Sr4As2Te in Fd-3m, Ba_Sr center, dopant: Ba, 12.5%; r2SCAN meta-GGA; calculated maximum gap around the Fermi energy 1.554 eV; calculated energy gap between occupied and unoccupied states 1.554 eV
antifluorite dimagnesium carbide, Te_Mg center, 1-in-32 replacement; HSE06 hybrid DFT; calculated maximum gap around the Fermi energy 0.911 eV; calculated energy gap between occupied and unoccupied states 0.911 eV
RbAlS2 in Ama2; HSE06 hybrid DFT; calculated maximum gap around the Fermi energy 4.282 eV; calculated energy gap between occupied and unoccupied states 4.282 eV
SnGe2SiSe8 in P-4, neutral v_Si center, periodic cell with 48 atoms; r2SCAN+D3(BJ)-ATM; calculated maximum gap around the Fermi energy 0.852 eV; calculated energy gap between occupied and unoccupied states 0.852 eV